DFT results

compound  space group  case  theory  remark  result
Me-amd adsorbed on Si-terminated NiSi2(111) precovered with 15.6 Si per nm²  -  1.15 nm² cell, Me-amd: N,N'-dimethylacetamidinate  r2SCAN+rVV10//rev-vdW-DF2  the same calculation in rev-vdW-DF2 missed its lab check on clean surfaces; the surface itself rearranges; the layer rearranges into a lower form than its reference  formation energy relative to CH₄(g), NH₃(g) and H₂(g) 3.17 eV
CH₃O on the methylcyclopentadienyl-modified Rh(111) slab (initial MeCp surface density 1.9 per nm²)  -  surface cell area 1.57 nm²  optB88-vdW//rev-vdW-DF2  the same calculation in rev-vdW-DF2 missed its lab check on clean surfaces  formation energy relative to CH₄(g), H₂O(g) and H₂(g) 0.88 eV
zinc on the aluminum site near the interface of a-Al₂O₃ on a-InGaZnO₄  -  4.9 Å into the amorphous Al2O3 from interface 2, at a site bonded to 5 O, Fermi level at the VBM of amorphous InGaZnO4, against hcp Zn and fcc Al  DFT-HSE06  one site in one model; a hybrid's energy for a metal is a doubtful reference; not checked against measurements  ΔHf (q = +1) 4.85 eV; ΔHf (q = 0) 5.93 eV; ΔHf (q = -1) 7.15 eV
interstitial Si near the interface of SiO2 on Si(001) (model 3)  -  0.2 Å into the amorphous SiO2 from interface 1, bonded to 2 O + 2 Si at charge +2, bonded to 1 O + 2 Si at charge 0, Fermi level at the VBM of Si, against Si  DFT-HSE06  one site in one model; the defect moves or rebonds away from this site; its depth differs with its charge; not checked against measurements  ΔHf (q = +1) 2.20 eV
CCHCHCHCHCH ring adsorbed on Ir(100)  -  -  RPBE//rev-vdW-DF2  the same calculation in rev-vdW-DF2 missed its lab check  formation energy with CH₄(g) and H₂(g) as reference states 6.80 eV
O interstitial near the amorphous Al₂O₃/amorphous In₃GaZn₂O₈ interface  -  6.2 Å into the amorphous In3GaZn2O8 from interface 2, bonded to 1 In + 2 O at charge +2, bonded to 2 In + 1 Zn at charge -2, Fermi level at the VBM of amorphous In3GaZn2O8, against O2 molecules  HISS  one site in one model; the defect moves or rebonds away from this site; its depth differs with its charge; not checked against measurements  ΔHf (q = -1) 3.00 eV
single oxygen vacancy near the interface between (100)-oriented orthorhombic HfO₂ and the amorphous SiO₂ beneath it  -  3.0 Å into the orthorhombic HfO2 from interface 2, at a site bonded to 4 Hf, Fermi level at the VBM of orthorhombic HfO2, against O2 molecules  DFT-r2SCAN  one site in one model; the defect moves or rebonds away from this site; a nearby site is lower; a lower state of another sort isn't counted; not checked against measurements  ΔHf (q = +2) 0.13 eV
Ni(acac) adsorbed on Al-terminated Ni2Al3(10-11)  -  acac: acetylacetonate  r2SCAN+rVV10//rev-vdW-DF2  the same calculation in rev-vdW-DF2 missed its lab check  formation energy (reference phases: Ni(s), CH₄(g), H₂O(g), H₂(g)) 2.69 eV
Co/Si-terminated CoSi₂(110) with adsorbed CH₃N(CH₂)CH₂CH₂N  -  -  r2SCAN+rVV10//rev-vdW-DF2  the same calculation in rev-vdW-DF2 missed its lab check  formation energy relative to CH₄(g), NH₃(g) and H₂(g) 3.02 eV
an O vacancy near the interface of Al2O3 on As-terminated GaAs(001)  -  2.5 Å into the amorphous Al2O3 from interface 1, the upper As-terminated (001) face of GaAs against Al2O3, at a site bonded to 3 Al, Fermi level at the VBM of GaAs, against O2 molecules  DFT-HSE06  one site in one model; not checked against measurements  ΔHf (q = +1) 7.10 eV; ΔHf (q = 0) 6.40 eV
interstitial chlorine in amorphous gallium zinc oxide (Ga:Zn = 5:1)  -  relative to ½Cl₂ with EF at the conduction band minimum, for a site whose q = -1 configuration is chloride, Cl bridging two Zn atoms at 2.24 and 2.45 Å  DD-PBE0  a learned potential made the glass; not checked against measurements; one site in one model; includes a lasting rearrangement of the glass  charged-state formation energy (q = -1) -1.83 eV
HCO adsorbed on Mo(321) with an F precoverage of 10.8 nm⁻²  -  surface cell area 1.11 nm²  optB88-vdW//rev-vdW-DF2  the same calculation in rev-vdW-DF2 missed its lab check on clean surfaces; the layer rearranges into a higher form than its reference, and a lower one may exist  formation energy relative to CH₄(g), H₂O(g) and H₂(g) 1.35 eV; shift in adsorption energy vs. the clean surface (positive if weaker) 1.19 eV
O interstitial near the amorphous HfO₂/amorphous InGaZn₄O₇ interface  -  5.1 Å into the amorphous InGaZn4O7 from interface 2, bonded to 2 Ga + 2 Zn at charge 0, bonded to 2 Ga + 2 Zn at charge -2, Fermi level at the VBM of amorphous InGaZn4O7, against O2 molecules  DFT-r2SCAN  one site in one model; the defect moves or rebonds away from this site; not checked against measurements  ΔHf (q = 0) 0.65 eV; ΔHf (q = -1) 1.51 eV; ΔHf (q = -2) 2.11 eV
interstitial hydrogen in amorphous indium silicon oxide (In:Si = 14:1)  -  averaged over 3 sites with 1 In around the site, EF at the CBM, relative to ½H₂  DFT-HSE06  a learned potential made the glass; not checked against measurements  E_form at charge -1 (only hydride sites included at charge -1) 1.40 eV
AlCl3F adsorbed on Al/Ru-terminated RuAl(110)  -  -  r2SCAN+rVV10//rev-vdW-DF2  the same calculation in rev-vdW-DF2 missed its lab check; the slab's lower magnetic state isn't used  formation energy (reference phases: Al(s), HCl(g), HF(g), H₂(g)) -6.88 eV
interstitial O in amorphous In-Ga-Zn oxide (In:Ga:Zn = 2:3:1)  -  at a site where it rests at charge 0 as a peroxide ion, with O bonded to Ga at 1.90 Å, In at 2.16 Å, and O bonded to Ga at 1.94 Å, Zn at 2.18 Å, Fermi level at the conduction band minimum, against ½O2  DFT-HSE06  a learned potential made the glass; not checked against measurements, and a related check on crystals missed; a single hole may be bound too weakly; one site in one model; includes a lasting rearrangement of the glass  charged-state formation energy (q = -1) 0.03 eV
F_i in a-In-Ga-Zn-O (In:Ga:Zn = 1:1:2)  -  site where it relaxes to a fluoride ion in the -1 charge state, F coordinated to two In (2.19, 2.20 Å) and one Zn (2.27 Å), Fermi level at the CBM, referenced to ½F₂  DFT-HSE06  a learned potential made the glass; not checked against measurements; one site in one model  charged-state formation energy (q = -1) -3.44 eV
an O vacancy near the interface of monoclinic ZrO2(001) on amorphous SiO2  -  3.5 Å into the amorphous SiO2 from interface 2, at a site bonded to 2 Si, Fermi level at the VBM of monoclinic ZrO2, against O2 molecules  DFT-r2SCAN  one site in one model; not checked against measurements  ΔHf (q = +1) 4.61 eV; ΔHf (q = 0) 5.16 eV
RhSi  Pnma  neutral Si vacancy, rich limits set by the pure elements or spontaneous vacancies, ignoring other compounds  RPBE on r2SCAN geometries  not checked against measurements  formation energy under Rh-rich conditions 1.21 eV; formation energy under Si-rich conditions 2.79 eV
nitrogen on the oxygen site near the interface of a-HfO₂ on a-InGa₃Zn₂O₈  -  1.5 Å into the amorphous InGa3Zn2O8 from interface 1, at a site bonded to 2 Ga + 1 Hf, Fermi level at the VBM of amorphous InGa3Zn2O8, against N2 molecules and O2 molecules  HISS  one site in one model; a nearby site is lower; a lower state of another sort isn't counted; includes a wider rearrangement of the stack; not converged with the cell's size; an unsure charge correction; not checked against measurements  ΔHf (q = +3) -5.68 eV
indium on the aluminum site near the interface of a-Al₂O₃ on a-InGa₃Zn₂O₈  -  5.2 Å into the amorphous Al2O3 from interface 1, at a site bonded to 6 O, Fermi level at the VBM of amorphous InGa3Zn2O8, against tetragonal In and fcc Al  HISS  one site in one model; a hybrid's energy for a metal is a doubtful reference; not checked against measurements  ΔHf (q = 0) 4.88 eV
lanthanum on the silicon site near the interface of a-La₂O₃ on a-SiO₂  -  0.6 Å into the amorphous SiO2 from interface 1, at a site bonded to 4 O, Fermi level at the VBM of amorphous La2O3, against double hcp La and Si  DFT-HSE06  one site in one model; a hybrid's energy for a metal is a doubtful reference; not checked against measurements  ΔHf (q = -1) 2.43 eV
interstitial Si near the interface of HfO2/SiO2 on Si(001)  -  1.7 Å into the amorphous SiO2 from interface 2, the first interface of SiO2 with HfO2, bonded to 2 O at charge +2, bonded to 3 O + 1 Si at charge 0, Fermi level at the VBM of Si, against Si  DFT-r2SCAN  one site in one model; includes a wider rearrangement of the stack; the defect moves or rebonds away from this site; not checked against measurements  ΔHf (q = 0) 2.71 eV
O interstitial near the amorphous Al₂O₃/amorphous InGaZn₄O₇ interface  -  0.7 Å into the amorphous Al2O3 from interface 1, bonded to 1 Al + 3 Zn at charge +1, bonded to 1 Al + 1 Ga + 1 Zn at charge -2, Fermi level at the VBM of amorphous InGaZn4O7, against O2 molecules  DFT-HSE06  one site in one model; not checked against measurements  ΔHf (q = -1) 2.77 eV
CH₃C(CH₂)NC(CH₃)NCH(CH₂)CH₂ adsorbate on NiAl(100), Al-terminated  -  -  optB88-vdW//rev-vdW-DF2  the same calculation in rev-vdW-DF2 missed its lab check  formation energy relative to CH₄(g), NH₃(g) and H₂(g) 4.17 eV
an As vacancy near the interface of pseudomorphic In0.5Al0.5As on In0.5Ga0.5As(001)  -  6.6 Å into the In0.5Ga0.5As from interface 1, at a site bonded to 2 Ga + 2 In, Fermi level at the VBM of In0.5Ga0.5As, against grey As  DFT-HSE06  one site in one model; the defect moves or rebonds away from this site; not converged with the cell's size; not checked against measurements  ΔHf (q = -3) 5.69 eV
an O vacancy near the interface of amorphous Al2O3 on bixbyite In2O3(001)  -  3.0 Å into the amorphous Al2O3 from interface 1, at a site bonded to 3 Al, Fermi level at the VBM of bixbyite In2O3, against O2 molecules  DFT-r2SCAN  one site in one model; not converged with the cell's size; a lower structure may be missing; not checked against measurements  ΔHf (q = +2) -0.06 eV
Pt(PF3) adsorbed on Si-terminated PtSi(011) (axes b < a < c) precovered with 12.7 Pt per nm²  -  1.58 nm² cell  RPBE//rev-vdW-DF2  the same calculation in rev-vdW-DF2 missed its lab check on clean surfaces; the surface itself rearranges; the layer rearranges into a lower form than its reference; an adsorbed state may be short-lived; the layer is metastable  formation energy (reference phases: Pt(s), HF(g), PH₃(g), H₂(g)) -2.22 eV; shift in adsorption energy vs. the clean surface (positive if weaker) 0.17 eV
near-interfacial oxygen vacancy in the Al₂O₃/Si(001) system  -  0.5 Å into the amorphous Al2O3 from interface 2, the lower (001) face of Si against Al2O3, at a site bonded to 1 Al + 1 Si, Fermi level at the VBM of Si, against O2 molecules  DFT-r2SCAN  one site in one model; includes a wider rearrangement of the stack; not converged with the cell's size; a lower structure may be missing; not checked against measurements  ΔHf (q = +2) 6.06 eV
interstitial oxygen in amorphous indium zinc oxide (In:Zn = 5:1)  -  mean over 3 sites with 3 In around the defect's anion, Fermi level at the conduction band minimum, against ½O2  DFT-HSE06  a learned potential made the glass; not checked against measurements, and a related check on crystals missed  charged-state formation energy (q = -2) -0.41 eV
SiF adsorbed on Si-terminated tetragonal WSi2(112) precovered with 4.8 Cl per nm²  -  1.24 nm² cell  r2SCAN+rVV10//rev-vdW-DF2  the same calculation in rev-vdW-DF2 missed its lab check on clean surfaces  formation energy relative to HF(g), SiH₄(g) and H₂(g) -1.61 eV
Ge vacancy near the SiO₂/Ge(001) interface  -  0.8 Å into the Ge from interface 1, at a site bonded to 2 Ge + 2 O, Fermi level at the VBM of Ge, against Ge  HISS  one site in one model; includes a wider rearrangement of the stack; the carrier is trapped on other atoms nearby; not converged with the cell's size; not checked against measurements  ΔHf (q = -1) 3.24 eV